When the (0001) alpha-quartz SiO2 surface (10.9 Å film) is calculated with PET-MAD-S 1.6 (machine-learned potential), the surface energy γ is 2.54 J m-2. As measured, SiO2 (quartz, P3121) has a mean surface energy of 0.78 J/m² (powder).
When the (110) B2 CoAl surface (5.9 Å film) is calculated with PET-OMat-S (machine-learned potential), the surface energy γ is 2.10 J m-2.